r²SCAN gives Si on Al's site in Ni2Al3 [P-3m1] (the lowest of the inequivalent sites) a QTAIM atomic charge q(Si) of 0.15 e, a Si magnetic moment of 0 μ_B, a defect relaxation volume of -3.0 Å^3, a closest Si-Ni contact of 2.35 Å and a closest Si-Al contact of 2.89 Å.

HSE predicts that substitutional Ca on the W site in freestanding 2H-WSe2 monolayer (remark: a charge is only barely stable) has a thermodynamically stable charge state with the Fermi level at mid-gap of -1 e, a highest stable charge state of 1 e and a lowest stable charge state of -2 e.

r²SCAN predicts that an O atom (bonded to 2 In, 1 Ga and 1 Zn; 2.75 Å from the defect) at an O vacancy holding one H (charge -1; as H on metal; the missing O was bonded to 2 In, 1 Ga and 1 Zn; nearest metals Ga at 1.6 Å, In at 2.1 Å, In at 2.2 Å, Zn at 2.9 Å and Zn at 3.0 Å) in In-Ga-Zn oxide (amorphous, 3:2:1 metal atomic ratio) (remark: not checked against measurements; a learned potential made the glass; it may ionize in a larger cell; metals trap two of the electrons, and in HSE06 such forms are almost never as stable as charge +1; without the cell's charged background, about 0.2 eV higher per unit of positive charge; with the core hole its sign may differ) has an initial-state ΔBE(O 1s) vs. the O mean in the defect-free film of 0.06 eV and a ΔEB(O 1s, initial state) with respect to the same site in the defect-free cell of 0.03 eV.

rev-vdW-DF2 gives V adatom on free-standing O-doped 1H-TaS2 monolayer (one upper-face S replaced by O) (at the transition state for passing through) a shortest vanadium–tantalum distance of 2.57 Å and a sheet distortion energy (E_dist) of 4.28 eV.

r2SCAN-D4//ωB97X-D3(BJ) predicts that the gas-phase proton-transfer reaction BHCl2 + H2 → BH2Cl + HCl (remark: the same calculation in ωB97M-V missed its lab check on activation energies) has a singlet TS enthalpy relative to isolated reactants (T = 298 K) of 126.7 kJ mol⁻¹.

r2SCAN+rVV10 predicts that Nb_2 cluster on 1L-WS2 (lowest form found, unreacted with the surface) (remark: this method missed its lab check; the intact adatom is only metastable) has an energy gain per atom on clustering of isolated adatoms (positive if clustering is favourable) of 1.03 eV and a single-atom removal energy, referenced to an isolated adatom on the surface of 2.07 eV.

r²SCAN gives Se-substituted BP (F-43m, 1.56% Se occupancy on the P site, 6.7×10²⁰ cm⁻³) (periodic array of neutral dopants, at the undoped r2SCAN lattice, no spin-orbit coupling) (remark: not checked against measurements) a free-electron-to-donor ratio n/ND of 1.

r2SCAN+rVV10 gives the reaction F* + SiF3* → SiF4 (ligand's removal by a reducing agent's fragment; following SiF4 → SiF3* + F*; the grafted Si is bonded to three Ta of the surface) on pristine Ta(110) surface (1.23 nm² cell) a R(Si-F) in the transition-state geometry, new bond of 1.90 Å, a TS bond length r(Si–Ta), shortest of 3 bonds broken in the reaction of 2.63 Å, a length of the longest of 3 scissile Si–Ta bonds in the TS geometry of 3.12 Å, a TS bond length r(F–Ta), shortest of 5 bonds broken in the reaction of 2.08 Å, a length of the longest of 5 scissile F–Ta bonds in the TS geometry of 3.96 Å and a lower bound on the size of the imaginary frequency along the reaction coordinate at the TS of 99 1/cm.

LAK ΔSCF on r2SCAN geometries predicts that the nearest metal to an H on metal at an O vacancy holding one H (charge +1) in amorphous In-Ga-Zn oxide (In:Ga:Zn = 2:1:1) (remark: not checked against measurements; a learned potential made the glass; without the cell's charged background, about 0.2 eV higher per unit of positive charge; some sites include a lasting rearrangement of the glass) has an average In 3d chemical shift at 9 indium sites from the mean indium binding energy in the defect-free film of 0.14 eV, a minimum In 3d core-level shift (CLS) across 9 In sites, referenced to the mean In binding energy in the defect-free film of -0.27 eV, a maximum ΔEB(In 3d) over 9 In-occupied sites, referenced to the mean for In in the defect-free film of 0.36 eV, a relative In 3d binding energy (In mean in the defect-free film set to zero), mean across the 6 sites with 4 O + 1 H coordination of 0.18 eV, a relative In 3d binding energy (In mean in the defect-free film set to zero), mean across the 3 sites with 5 O + 1 H coordination of 0.07 eV and an average Zn 2p chemical shift at 7 zinc sites from the mean zinc binding energy in the defect-free film of 0.44 eV.

r2SCAN+rVV10 gives a Cl atom (bonded to Ta of the surface; one of 3 alike) of reacted PCl3 (split into P (on N and Ta) and 3 × Cl (on Ta)) on clean (100) facet of the cubic polymorph of TaN (distorted structure) (coverage 0.65 per nm²) (remark: the thin slab distorts; the surface is metastable, as it has a lower form; other products may be lower) a d(Cl–Ta_surf) of 2.36 Å and a height above the topmost non-hydrogen atom of the adsorbate-free surface of 1.8 Å.

r²SCAN predicts that an O atom (bonded to 2 In and 1 Ga; 3.58 Å from the defect) at an O vacancy with one H 4.4 Å away (charge +1; as H on metal; the missing O was bonded to 1 In and 2 Ga; the metals nearest to the vacant site are Ga at 2.1 Å, Ga at 2.5 Å, In at 2.7 Å, In at 3.1 Å and Ga at 3.2 Å) in amorphous oxide of In and Ga in the atomic ratio 2:1 (remark: such values missed their lab check; a learned potential made the glass) has a ¹⁷O QCC (C_Q) of 4.11 MHz and an electric field gradient asymmetry parameter of 0.29.

r2SCAN+rVV10 on rev-vdW-DF2 geometries gives an ordered monolayer of the thiol C11H25NS (R-SH → RS* + H*, R = 11-aminoundecyl, H* on a surface anion) on bare GaN(10-10) surface (4.06 molecules per nm², 2 per cell) (remark: this kind of calculation missed its lab check; such changes were mostly too negative) a coating-induced vacuum level shift without band bending of -0.98 eV.